{"formula": "TiTaCu", "sg": "P4/nmm", "case": "(001) surface", "xc": "RPBE", "ΔE_ads(CO) at the RPBE level [eV]": -1.042}